First-principles data

When gaseous CF3CF2CH3 (name: 1,1,1,2,2-pentafluoropropane) is calculated with ωB97M-V//ωB97X-D3(BJ) (remark: the ion is at best metastable), the weight of C 2p AOs in the MO of the attached electron (strongly stretched anion) is 51 %, the weight of F 2p AOs in the MO of the attached electron (strongly stretched anion) is 33 %, the weight of H 1s AOs in the MO of the attached electron (strongly stretched anion) is 6 %, the share of the extra electron's orbital in the much stretched anion that lies outside the free atoms' occupied shells is 5 % and the root-mean-square radius of the extra electron's orbital in the much stretched anion is 1.6 Å.